Calculated properties

HSE06 gives Sc4Rh2CoZn in R-3m a near-Fermi-level density of states (DOS, window half-width ≈ 0.4 eV) of 0.404 states/eV per atom.
optB88-vdW gives $\mathrm{Pb_{Pd}}$ in TiPd$_{2}$ in I4/mmm (1 in 18) a near-Fermi-level density of states (DOS, window half-width ≈ 0.4 eV) of 0.577 states/eV per atom.
SCAN+rVV10 gives a neutral Al vacancy in YMn2Al2C in P4/mmm (24-atom cell) a near-Fermi-level density of states (DOS, window half-width ≈ 0.4 eV) of 0.485 states/eV per atom, a spin polarization near the Fermi level of -18.07 %, a M$_{tot}$ per cell of 12.29 μ_B and a largest local spin magnetic moment μ$_{spin}$ of 2.157 μ_B.
PBEsol predicts that $\mathrm{Mg_{Al}}$ in Ti$_{5}$Al$_{2}$C$_{3}$ MAX phase (1 in 8) has a near-Fermi-level density of states (DOS, window half-width ≈ 0.4 eV) of 0.397 states/eV per atom.
LDA gives V$_{5}$Ga$_{3}$ in Fmmm a near-Fermi-level density of states (DOS, window half-width ≈ 0.4 eV) of 0.701 states/eV per atom.
BEEF-vdW gives PdAu$_{2}$Sn$_{2}$ in C2/c a near-Fermi-level density of states (DOS, window half-width ≈ 0.4 eV) of 0.359 states/eV per atom.
GAM predicts that neutral $\mathrm{He_{i}}$ in CaMg$_{11}$Pd in P$\bar{1}$ (26-atom cell) has a near-Fermi-level density of states (DOS, window half-width ≈ 0.4 eV) of 0.468 states/eV per atom.
PBEsol predicts that neutral $\mathrm{O_{i}}$ in PtPd$_{4}$Ni$_{4}$ in I4/mmm (27-atom cell) has a near-Fermi-level density of states (DOS, window half-width ≈ 0.4 eV) of 1.463 states/eV per atom, a spin polarization near the Fermi level of -48.37 %, a M$_{tot}$ per cell of 13.95 μ_B and a largest local spin magnetic moment μ$_{spin}$ of 0.812 μ_B.
N12 predicts that NiAg2Cu5 in R3m has a near-Fermi-level density of states (DOS, window half-width ≈ 0.4 eV) of 0.467 states/eV per atom, a spin polarization near the Fermi level of -9.14 % and a largest local spin magnetic moment μ$_{spin}$ of 0.166 μ_B.
vdW-DF-cx gives 2H-NbS2 in P63/mmc a near-Fermi-level density of states (DOS, window half-width ≈ 0.4 eV) of 0.716 states/eV per atom.
r²SCAN predicts that Au substituting for Ag (next to 10 Ag and 2 As) in Ag8As in I4/mmm (1 in 24) has a near-Fermi-level density of states (DOS, window half-width ≈ 0.4 eV) of 0.290 states/eV per atom.
LDA predicts that neutral $\mathrm{V_{S}}$ (next to 2 Mo and 1 Zr) in ordered ZrW$_{0.5}$Mo$_{0.5}$S$_{4}$ in Pmm2 (24-atom cell) has a near-Fermi-level density of states (DOS, window half-width ≈ 0.4 eV) of 0.520 states/eV per atom.